First-principles data

Pca2₁ Hf<sub>0.5</sub>Zr<sub>0.5</sub>O<sub>2</sub> with 9.38% Ca on cation sites, compensated by vacancies on 4.69% of O sites, zero stress, one Zr<sub>15</sub>Hf<sub>14</sub>Ca<sub>3</sub>O<sub>61</sub> special quasirandom structure (SQS) by r2SCAN+rVV10 (remark: not checked against measurements; a more distorted form of the stress-free polar phase is lower; uncertain, as one strain is very soft) -> B<sub>VRH</sub> 199 GPa, arithmetic mean of the Voigt and Reuss shear moduli 73 GPa
Nb,N-codoped polar orthorhombic Hf<sub>0.5</sub>Zr<sub>0.5</sub>O<sub>2</sub> (Pca2₁) with Nb on 6.25% of cation sites and N on 3.12% of anion sites, zero stress, one Hf<sub>15</sub>Zr<sub>15</sub>Nb<sub>2</sub>O<sub>62</sub>N<sub>2</sub> special quasirandom structure (SQS) by DFT-LDA (remark: not checked against measurements) -> B<sub>VRH</sub> 231 GPa, arithmetic mean of the Voigt and Reuss shear moduli 114 GPa
ZrO<sub>2</sub> with the monoclinic P21/c structure, Be acceptors on 9.38% of the cation sublattice, O-site vacancies (4.69%) providing charge compensation, zero stress, one Zr<sub>29</sub>Be<sub>3</sub>O<sub>61</sub> special quasirandom structure (SQS) by r2SCAN+rVV10 (remark: not checked against measurements) -> B<sub>VRH</sub> 171 GPa, arithmetic mean of the Voigt and Reuss shear moduli 80 GPa
polar orthorhombic (Pca21) HfO2 with Gd on 6.25% of the cation sites, Ce on 3.12% of the cation sites and compensating vacancies on 1.56% of the O sites, stress-free, one quasi-random Hf29Gd2CeO63 cell by hybrid DFT (HSE06) (remark: not checked against measurements) -> B<sub>VRH</sub> 208 GPa, arithmetic mean of the Voigt and Reuss shear moduli 104 GPa